First-principles data

NaCrSe2 [#164], point defect Co_Cr, 1 in 9 by DFT (PBEsol) => net spin magnetisation per cell 24 Bohr magnetons, highest spin magnetic moment among all atomic sites 2.929 Bohr magnetons
zinc selenide [#59], (0 0 1) surface plane, 8.0 Å film by DFT (PBEsol) => γ_surf 1.07 J m-2; vs expt.: ZnSe (F-43m): surface energy 0.6 J/m² ((110) face, fracture energy, fracture experiments)
Hf3ZrCN2 [#160] by DFT (PBEsol) => electronic density of states near the Fermi level (within about 0.4 eV) 0.475 states/eV per atom
Ga6N2P3As [#156], neutral point defect V_P (site 1 of 3), 36-atom cell by r2SCAN meta-GGA => mean outward relaxation of the nearest neighbours around the defect -0.251 Å, maximum change in position of a host atom 0.271 Å
Ba2Sr2N2FBr [P2/m] by SevenNet-0+D3(BJ) (machine-learned potential) => Debye temperature (elastic) 237.2 K
NbNiAl2 [P4/mmm] by WC => calculated bandgap 0.00 eV
ZrTaSn2S8 [#10], point defect In_Sn (site 2 of 2), 1 in 4 by rVV10 (remark: doubtful: the average over energy may be far from the value at the Fermi level itself, and can even change the other way) => electronic density of states near the Fermi level (within about 0.4 eV) 0.380 states/eV per atom
Ta3Nb2TiC6 [#1] by r2SCAN+D3(BJ)-ATM => electronic density of states near the Fermi level (within about 0.4 eV) 0.317 states/eV per atom
ScAlN2 [#129], (1 1 0) surface plane, 10.8 Å film by HSE06 hybrid DFT => calculated bandgap 1.91 eV
MnSnNi6 [#225] by OFR2 => ΔH_f -0.12 eV atom⁻¹
MnCl2Br2 [#2], neutral point defect V_Cl, 30-atom cell by CAM-B3LYP (remark: doubtful) => calculated widest band gap in the vicinity of the Fermi level 3.250 eV, calculated energy separation between the highest filled and lowest empty states 3.250 eV
Mg2Pb3S3Se2 [#160], (11-20) surface plane, 6.0 Å film by AM05 => ionization energy 4.39 eV